Simulation summary

We ran RPBE on r2SCAN geometries on vacancy-mediated magnesium diffusion in Al3Sc (scandium trialuminide) in Pm-3m (on the Al sublattice, in a pair with one Al vacancy) (remark: not checked against measurements; activation energies built on it missed their lab check) and found that its migration barrier (in all three dimensions) is 0.92 eV and its top of the highest hop in which the guest moves (above the lowest guest-vacancy pair) is 0.64 eV. When migration of the iron interstitial in InGaZnO4 (indium gallium zinc oxide) in P2/m (with its cations ordered, path: the lowest for long-range travel along one line, charge +2) is calculated with hybrid DFT (HSE06) (remark: not checked against measurements), the migration barrier is 0.42 eV. When Mn migration by the vacancy mechanism in TaC in Fm-3m (on C's site, paired with a vacancy of C) is calculated with RPBE on r2SCAN geometries (remark: not checked against measurements; activation energies built on it missed their lab check), the migration barrier (in all three dimensions) is 1.87 eV and the top of the highest hop in which the guest moves (above the lowest guest-vacancy pair) is 0.87 eV. When diffusion of the interstitial N in bulk CsCl-type NiAl is calculated with RPBE (remark: not checked against measurements), the migration barrier is 0.41 eV. When migration of the tantalum interstitial in diamond cubic elemental silicon in Fd-3m (path: the lowest for long-range travel, charge 0) is calculated with DFT (r2SCAN) (remark: a change of spin could lower the barrier), the migration barrier is 2.54 eV. When migration of the silver interstitial in W2C (tungsten hemicarbide) in P-31m is calculated with HSE06 on r2SCAN geometries (remark: not checked against measurements; a hybrid on so coarse a k-mesh is unreliable in a metal), the migration barrier (within the (001) plane) is 1.51 eV. We ran RPBE on r2SCAN geometries on vacancy-mediated manganese diffusion in WC (tungsten monocarbide) in P-6m2 (on the C sublattice, in a pair with one C vacancy) (remark: not checked against measurements; activation energies built on it missed their lab check) and found that its migration barrier (within the (001) plane) is 3.17 eV and its upper bound on the migration barrier (in all three dimensions) is 4.81 eV. When migration of the sodium interstitial in Ti5Si3 (pentatitanium trisilicide) in P63/mcm is calculated with RPBE on r2SCAN geometries (remark: not checked against measurements), the migration barrier (along [001]) is 0.69 eV, the upper bound on the migration barrier (in all three dimensions) is 3.94 eV and the solution energy at the highest saddle (against bulk Na) is 4.40 eV. When the Mo adatom on Si-terminated A15 Mo3Si(110) (ideal bulk truncation, energetically most favorable termination) is calculated with DFT-PBEsol (remark: the same calculation in r2SCAN missed its lab check on pure metals' adatoms; a lower path may exist), the migration barrier (across [001]) is 1.97 eV and the activation energy of diffusion, formation plus migration (across [001], stoichiometric crystal at 300 °C) is 3.26 eV. When vacancy-mediated copper diffusion in Nb4N3 in I4/mmm (on the Nb sublattice, in a pair with one Nb vacancy) is calculated with HSE06 on r2SCAN geometries (remark: not checked against measurements; a hybrid on so coarse a k-mesh is unreliable in a metal; activation energies built on it missed their lab check), the migration barrier (within the (001) plane) is 3.96 eV. We ran RPBE on the V vacancy on the Si/V-terminated (0001) surface of C40 VSi2 (ideal bulk termination) (remark: the same calculation in r2SCAN missed its lab check on pure metals' adatoms; a lower path may exist; uses lower magnetic states in which it wasn't relaxed; this ideal face wouldn't be stable in equilibrium; the path runs obliquely to this direction) and found that its migration barrier (along the slower of two perpendicular surface axes) is 2.21 eV and its migration barrier (along the faster of two perpendicular surface axes) is 2.21 eV. When migration of the potassium interstitial in alpha-aluminium oxide (path: the lowest for long-range travel within one plane, charge +1) is calculated with DFT-PBEsol (remark: not checked against measurements), the migration barrier is 2.46 eV.